{"compound": "tetragonal La3Co2Si2N3", "space_group": "I4/mmm", "method": "DFT-PBEsol", "remark": "without LO-TO splitting", "maximum zone-center phonon frequency (no LO-TO splitting) [1/cm]": 762}
{"compound": "tetragonal CrRh2Co", "space_group": "I4/mmm", "method": "DFT-PBEsol", "remark": "doubtful; without LO-TO splitting", "maximum zone-center phonon frequency (no LO-TO splitting) [1/cm]": 258}
{"compound": "orthorhombic Ir6Zn5Ge", "space_group": "Cmmm", "method": "PET-MAD-S 1.6 (machine-learned potential)", "remark": "without LO-TO splitting", "maximum zone-center phonon frequency (no LO-TO splitting) [1/cm]": 251}
{"compound": "TiNbMo", "space_group": "P3m1", "method": "DFT-PBEsol", "remark": "without LO-TO splitting", "maximum zone-center phonon frequency (no LO-TO splitting) [1/cm]": 211}
{"compound": "rhombohedral Pt2NiAg", "space_group": "R-3m", "method": "EAM (force field)", "remark": "without LO-TO splitting", "maximum zone-center phonon frequency (no LO-TO splitting) [1/cm]": 254}
{"compound": "tetragonal FrAuI2Cl", "space_group": "I4/mmm", "method": "DFT-PBEsol", "remark": "without LO-TO splitting", "maximum zone-center phonon frequency (no LO-TO splitting) [1/cm]": 326}
{"compound": "triclinic CoSb2F12", "space_group": "P-1", "method": "rVV10", "remark": "without LO-TO splitting", "maximum zone-center phonon frequency (no LO-TO splitting) [1/cm]": 648}
{"compound": "monoclinic ZnAl3", "space_group": "C2/m", "method": "DFT-PBEsol", "remark": "without LO-TO splitting", "maximum zone-center phonon frequency (no LO-TO splitting) [1/cm]": 295}
{"compound": "rhombohedral CoPdNi3", "space_group": "R3m", "method": "MACE-MPA-0 (machine-learned potential)", "remark": "without LO-TO splitting", "maximum zone-center phonon frequency (no LO-TO splitting) [1/cm]": 258}
{"compound": "tetragonal TiCrN", "space_group": "P4/nmm", "method": "DFT-PBEsol", "remark": "without LO-TO splitting", "maximum zone-center phonon frequency (no LO-TO splitting) [1/cm]": 643}
{"compound": "rhombohedral AgSnBi", "space_group": "R-3m", "method": "MACE-MPA-0 (machine-learned potential)", "remark": "without LO-TO splitting", "maximum zone-center phonon frequency (no LO-TO splitting) [1/cm]": 140}
{"compound": "hexagonal Y4SnC2Bi", "space_group": "P-6m2", "method": "DFT-PBEsol", "remark": "without LO-TO splitting", "maximum zone-center phonon frequency (no LO-TO splitting) [1/cm]": 485}